{"compound": "Bi2STeI2", "system": "two-dimensional crystal", "method": "AM05", "remark": "doubtful", "electron affinity [eV]": 4.56}
{"compound": "tetragonal ZrTi3Fe4", "space_group": "#123", "system": "neutral antisite titanium on the zirconium sublattice (TiZr), calculated in a cell of 32 atoms", "method": "DFT (r2SCAN)", "average nearest-neighbor outward relaxation at the defect site [Å]": -0.052, "maximum host-atom displacement [Å]": 0.052}
{"compound": "tetragonal Ca2Ta3NbRu6", "space_group": "#107", "method": "AM05", "mean density of states in a window of roughly ±0.4 eV centred on E_F [states/eV per atom]": 0.591}
{"compound": "PdNb2Se5S", "space_group": "Cm", "method": "PET-MAD-S 1.6 (machine-learned potential)", "remark": "doubtful: it includes the strain energy of another functional's geometry", "mixing enthalpy with respect to C2/m PdNb2S6 and C2/m PdNb2Se6 [meV atom⁻¹]": -0.149}
{"compound": "Rh4CuZn3", "space_group": "I4/mmm", "system": "neutral Cu vacancy, 32-atom cell", "method": "BEEF-vdW", "mean density of states in a window of roughly ±0.4 eV centred on E_F [states/eV per atom]": 1.148}
{"compound": "cubic Sr2ZrMnO6", "space_group": "#225", "method": "hybrid DFT (HSE06)", "remark": "not the ground state", "VRH shear modulus G [GPa]": 112.0, "modulus of elasticity (Hill average) [GPa]": 279.2, "C11 [GPa]": 361.6, "C12 [GPa]": 94.57, "C44 [GPa]": 99.57, "maximum site-projected spin moment [μB]": 2.707}
{"compound": "orthorhombic Ca2CuZn4Ge3", "space_group": "#21", "system": "arsenic incorporated on the germanium sublattice (AsGe) (4-fold site), 1 in every 9 substituted", "method": "DFT (LDA)", "remark": "doubtful: it includes the strain energy of another functional's geometry", "substitution energy E_sub [eV]": -0.12}
{"compound": "triclinic PbCdSn2Se4", "space_group": "#2", "system": "neutral antisite lead on the selenium sublattice (PbSe) (next to 2 Cd, 1 Pb and 3 Sn), 32-atom cell, chemical potentials of the pure elements", "method": "r²SCAN+rVV10+SOC", "remark": "doubtful: it includes the strain energy of another functional's geometry", "E_f [eV]": 2.06}
{"compound": "hexagonal Sr6RhGa2", "space_group": "#189", "method": "r²SCAN+SOC", "mean density of states in a window of roughly ±0.2 eV centred on E_F [states/eV per atom]": 0.576}
{"compound": "(100) orthorhombic Au3Ag2In surface", "space_group": "#59", "system": "4.8 Å thick film", "method": "r²SCAN+SOC", "remark": "doubtful: it includes the strain energy of another functional's geometry", "surface formation energy [J m-2]": 0.77}
{"compound": "Sr3Ir4Ga4", "space_group": "I-42m", "system": "Sn substituting for Ga, 1 in 12", "method": "r²SCAN+SOC", "remark": "doubtful: it includes the strain energy of another functional's geometry", "substitution energy E_sub [eV]": 0.27}
{"compound": "(11-20) hexagonal BaHfAs2 surface", "space_group": "#194", "system": "4.0 Å thick film", "method": "DFT (r2SCAN)", "electron affinity [eV]": 2.78}
{"compound": "FeSn", "system": "(10-11) film, about 8 Å thick, with Ge for the outermost Sn", "method": "DFT (PBEsol)", "computed band-gap energy [eV]": 0.00}
{"compound": "(001) perovskite BiRhO3 surface", "system": "5.3 Å thick film", "method": "DFT (PBEsol)", "electron affinity [eV]": 3.94}
{"compound": "(110) tetragonal RuPtNiAl3 surface", "space_group": "#99", "system": "6.4 Å thick film", "method": "r²SCAN+rVV10", "remark": "doubtful", "mean density of states in a window of roughly ±0.2 eV centred on E_F [states/eV per atom]": 0.297}
{"compound": "(010) orthorhombic Hf2N surface", "space_group": "#58", "system": "5.4 Å thick film", "method": "hybrid DFT (HSE06)", "mean density of states in a window of roughly ±0.2 eV centred on E_F [states/eV per atom]": 0.841}
{"compound": "tetragonal SrCuGa2Al", "space_group": "#119", "system": "cadmium incorporated on the gallium sublattice (CdGa), 1 in every 10 substituted", "method": "DFT (r2SCAN)", "mean density of states in a window of roughly ±0.4 eV centred on E_F [states/eV per atom]": 0.346}
{"compound": "(10-10) rhombohedral SrAu6Si surface", "space_group": "#166", "system": "5.8 Å thick film", "method": "DFT (PBEsol)", "computed band-gap energy [eV]": 0.00}
{"compound": "PuAl3", "space_group": "Pm-3m", "system": "neutral Pu-on-Al antisite, 32-atom cell", "method": "hybrid DFT (HSE06)", "remark": "not the ground state", "mean density of states in a window of roughly ±0.4 eV centred on E_F [states/eV per atom]": 0.391, "spin polarisation of the electronic states near the Fermi level [%]": 7.39, "total spin moment per cell [μB]": 47.16, "maximum site-projected spin moment [μB]": 5.147}
{"compound": "(0001) trigonal Cs2ThI6 surface", "space_group": "#164", "system": "6.8 Å thick film", "method": "hybrid DFT (HSE06)", "surface formation energy [J m-2]": 0.02}
{"compound": "Zr3O", "space_group": "R-3c", "system": "(10-10) surface, 8.1 Å film", "method": "r²SCAN+rVV10", "vacuum work function [eV]": 3.19}
{"compound": "cubic NaBaHgBi", "space_group": "#216", "system": "neutral sodium-site vacancy (VNa), calculated in a cell of 32 atoms", "method": "DFT (r2SCAN)", "average nearest-neighbor outward relaxation at the defect site [Å]": 0.037, "maximum host-atom displacement [Å]": 0.070}
{"compound": "Ti2RhPdGa2", "space_group": "P-6m2", "system": "neutral Rh-on-Ga antisite (next to 3 Pd, 2 Rh and 6 Ti), 36-atom cell, from the pure elements", "method": "DFT (r2SCAN)", "E_f [eV]": 0.30}
{"compound": "Mo3N2", "space_group": "R-3m", "system": "(10-11) surface, 7.3 Å film", "method": "hybrid DFT (HSE06)", "vacuum work function [eV]": 4.53}
{"compound": "monoclinic Na3FeSiCO7", "space_group": "#11", "method": "DFT (r2SCAN)", "remark": "not the ground state", "magnetic moment [Bohr magnetons per atom]": 0.38}
{"compound": "rhombohedral Sb2STe2", "space_group": "#166", "system": "two-dimensional crystal, layer count 1", "method": "HSE06+BSE", "E_B of the lowest-lying direct exciton [eV]": 0.226, "optical gap (lowest bright exciton) [eV]": 1.221}
{"compound": "NaBa4CuC2O10", "space_group": "I-42m", "system": "neutral O interstitial, 36-atom cell, from the pure elements", "method": "hybrid DFT (HSE06)", "E_f [eV]": 1.08}
{"compound": "(100) monoclinic Pb4SnSe5 surface", "space_group": "#12", "system": "18.6 Å thick film", "method": "hybrid DFT (HSE06)", "average nearest-neighbor distance [Å]": 2.900, "slab thickness d between the centres of the outermost atoms [Å]": 17.38, "shortest interatomic contact [Å]": 2.678}
{"compound": "(010) monoclinic ScCr2Te4 surface", "space_group": "#12", "system": "9.9 Å thick film", "method": "HSE12s", "magnetic moment [Bohr magnetons per atom]": 1.00}
{"compound": "trigonal Hf6IrSb2", "space_group": "#157", "method": "DFT (r2SCAN)", "mean density of states in a window of roughly ±0.4 eV centred on E_F [states/eV per atom]": 0.565}
{"compound": "cubic Pd8Al7Ga", "space_group": "#227", "system": "two solute atoms far from each other", "method": "DFT (LDA)", "mean density of states in a window of roughly ±0.4 eV centred on E_F [states/eV per atom]": 0.335}
{"compound": "CaSn4Se6", "space_group": "Cmm2", "system": "(100) surface, 8.7 Å film", "method": "hybrid DFT (HSE06)", "computed band-gap energy [eV]": 0.00}